Computed values

Q: What does AM05 give for orthorhombic TaW3Mo4 (Pmmm, #47) (remark: doubtful: it includes the strain energy of another functional's geometry)?
A: The formation energy is -0.1 eV atom⁻¹.

Task: estimate the DFT (r2SCAN) result for hexagonal MgPdO3 (P6322, #182) (remark: without LO-TO splitting).
Answer: ω_max(Γ) 616 cm^-1